Simulation summary

Crystal & Symmetry & Theory & Remark & Bulk over shear modulus & Longitudinal sound speed [km/s] & Transverse sound speed [km/s] & Mean sound speed [km/s] & Debye temperature [K] & Minimum lattice thermal conductivity [W/(m K)] \\
\hline
Zr4SiC2As & P-6m2, hexagonal & r²SCAN & metallic, and in good metals electrons carry most of the heat & 1.63 & 6.88 & 4.00 & 4.44 & 520 & 1.3 \\